DFT results

compound  space group  theory  result
Ba2Mg6AgAl  R-3m  r²SCAN  bulk modulus B$_{0}$ 32 GPa
As1 Ba1 Fr1 Se4  P2$_{1}$/m  r²SCAN+rVV10  zz component of the Fr electric-field-gradient tensor in its principal axis system -15.7 ×10²¹ V/m²; asymmetry parameter of the electric field gradient at Fr 0.56; zz component of the Ba electric-field-gradient tensor in its principal axis system -6.85 ×10²¹ V/m²; asymmetry parameter of the electric field gradient at Ba 0.28; modulus of the barium nuclear quadrupole coupling e²Qq/h 39.1 MHz; highest nuclear quadrupole resonance frequency of barium 19.8 MHz
Cu2 O5 Se1  C2/c  r²SCAN+U  volume per atom 11.6 Å^3/atom
Co2NiPt  Pmm2  r²SCAN  shortest Co–Ni bond length 2.44 angstrom; closest Co–Co contact distance 2.47 angstrom; shortest Ni–Pt bond length 2.59 angstrom
Pd1 Sb2  Pnnm  r²SCAN  C$_{44}$ 28.6 GPa; C$_{55}$ 44.3 GPa; C$_{66}$ 49.7 GPa
As1 O4 Sb1  P2$_{1}$/m  r²SCAN+rVV10  pressure coefficient of the band gap dE_g/dP 5.6 meV/GPa; theoretical slope of E$_{g}$ versus the natural logarithm of volume -0.18 eV; theoretical dE_g^dir/d ln V 0.34 eV; bulk modulus of elasticity 32.5 GPa
Li1 Na4 O6 Re1  C2/m  r²SCAN  modulus of the rhenium nuclear quadrupole coupling e²Qq/h 717 MHz; highest nuclear quadrupole resonance frequency of rhenium 204 MHz
ordered Cs$_{1.5}$Na$_{0.5}$AgH$_{3}$  P$\bar{3}$m1  r²SCAN  shortest Ag–H bond length 1.79 angstrom; shortest Na–H bond length 2.52 angstrom; shortest Cs–H bond length 3.03 angstrom